PBE0-D3(BJ)//ωB97X-D3(BJ) gives the gas-phase dissociative ionization e⁻ + SiFI2 → SiI2⁺ + F + 2 e⁻ (remark: not checked against measurements) a thermochemical threshold at 0 K of 13.25 eV.
ωB97M-V//ωB97X-D3(BJ) gives the gas-phase dissociative electron attachment e⁻ + AsH2(NMe2) → AsH(NMe2) + H⁻ (remark: not checked against measurements) a thermochemical threshold at 0 K of 2.08 eV.
r2SCAN-D4//ωB97X-D3(BJ) gives the gas-phase dissociative ionization e⁻ + GaH3(thf) → GaH3⁺ (as loosely held pieces) + THF + 2 e⁻ (thf: tetrahydrofuran) (remark: not checked against measurements) a thermochemical threshold at 0 K of 10.90 eV.
PBE0-D3(BJ)//ωB97X-D3(BJ) gives the gas-phase electron-impact dissociative ionization e + SOCl → SO⁺ + Cl + 2e (remark: not checked against measurements) a thermochemical threshold at 0 K of 12.96 eV.